| Compound | Space group | System | Method | Remark | Gradient of formation energy against tensile biaxial strain, (001) plane, charge -1, p-type limit (E_F at VBM) [meV/%] | Formation energy change per unit tensile strain under [100] uniaxial stress, q = -1, E_F at the valence band maximum [meV/%] |
|---|---|---|---|---|---|---|
| beta-Ga2O3 | C2/m | Fe on Ga's site next to Mg on Ga's site, in its lowest form at each charge | r²SCAN | the supercell may bias an open shell's anisotropy; not checked against measurements | -81 | -26 |